First-principles data

Cs2O (R-3m), (11-20) surface plane, d_slab = 8.5 Å | DFT-PBE | ionization potential: 2.05 eV
hexagonal Ta5Si3 (P6_3/mcm), neutral missing silicon atom, calculated in a cell of 32 atoms | DFT-PBEsol | mean outward shift of the defect site's first shell of neighbours: -0.005 Å | largest shift of a host atom: 0.253 Å
AlTi2N (P6_3/mmc) | MACE-MPA-0 (machine-learned potential) | energy of formation: -1.20 eV per atom
In2CdS4 (Ama2), germanium replacing indium (site 1 of 2), 1/8 substitution | DFT-r2SCAN | lattice constant a: 8.135 Å | lattice constant b: 8.032 Å | lattice constant c: 11.21 Å | mean distance from the doped site to its 4 nearest neighbours: 2.398 Å | change in volume per atom: -0.433 %